MoPd12Al3 in P4/mmm, tetragonal / r²SCAN / local magnetic moment on Mo 0.50 μB
Pt5Zn2Ge in Pbam, orthorhombic / r²SCAN / modulus of rigidity 69.4 GPa / Young's modulus of elasticity 188 GPa / Poisson coefficient 0.35 / ρ_calc 16.7 g cm⁻³ / K 210 GPa / universal anisotropy index (5G_V/GR + KV/KR − 6) 0.36
Cs2K2TiO4 in I-42m, tetragonal / r2SCAN+rVV10 / O-site Vzz 0.64 ×10²¹ V/m² / quadrupole asymmetry parameter for oxygen 0.63 / O NQCC (absolute value) 0.398 MHz / highest-frequency O NQR line 0.112 MHz
Lu6RuO12 in R-3 / r²SCAN / ωp 0.93 eV / √⟨v_F²⟩ 0.87 ×10⁵ m/s / product of resistivity and mean free path 52.5 ×10⁻¹⁶ Ω m² / minimum unscreened plasma frequency 0.92 eV / Drude plasma energy (maximum over directions) 0.96 eV / resistivity–mean free path product along the best axis 50.0 ×10⁻¹⁶ Ω m²